DFT results

When AlVO4 (space group I-4m2) (+1% (100) biaxial strain) is calculated with PBE0, the calculated VBM–CBM gap is 2.38 eV. We ran PBEsol+D3 on cubic CsHgCl3 (space group Pm-3m) (-0.75% uniaxial strain parallel to [110]) (remark: without LO-TO splitting) and found that its top zone-centre optical mode is 245 cm⁻¹. When AuCu3Sn4 (space group C2/m) (-1.5% (001) biaxial strain) is calculated with PET-MAD-S 1.6 (machine-learned potential), the volume per atom is 19.5 Å³/atom. When Li8SeS3 (space group Pm-3m) is calculated with AM05, the conduction-band effective mass is 0.36 m0. We ran GLLB-SC on K2AgAlCl6 (space group Fm-3m) (+1.6% biaxial strain in the (001) plane, other dimensions held) (remark: doubtful) and found that its directionally averaged hole effective mass (harmonic mean) is 1.100 m0. When Li2IrIn (space group F-43m) (at p = 5 GPa) is calculated with DFT-r2SCAN, the lattice constant a is 6.162 Å, the ρ_calc is 9.111 g cm⁻³, the average nearest-neighbor distance ⟨d_NN⟩ is 2.668 Å and the ⟨d_NN⟩ (Ir site, 8-fold coordination) is 2.668 Å. When GeSi2O6 (space group C2) is calculated with DFT (LDA), the calculated lowest direct band-gap energy E_dir is 4.823 eV. When Si2GeSn (space group P3m1) (+2.4% (10-10) biaxial strain) is calculated with PET-MAD-S 1.6 (machine-learned potential), the volume per atom is 25.1 Å³/atom. When GaIn3As3Sb (space group Pmm2) is calculated with DFT-PBEsol, the incompressibility is 54 GPa. When AlGaP2 (space group P-4m2) (-2.25% uniaxial strain parallel to [110]) is calculated with GFN1-xTB (tight binding), the E_strained − E_unstrained is 2.351 meV atom⁻¹ and the uniaxial stress (tension positive) is -1.505 GPa. We ran DFT-PBEsol on Sc3AlN4 (space group Pmmm) (+0.75% (100) biaxial strain) and found that its E_strained − E_unstrained is 1.715 meV atom⁻¹ and its mean in-plane stress σ_∥ (positive = tensile) is 3.700 GPa. When In2PAs (space group R3m) is calculated with DFT-PBE, the volume per atom is 28.0 Å³/atom.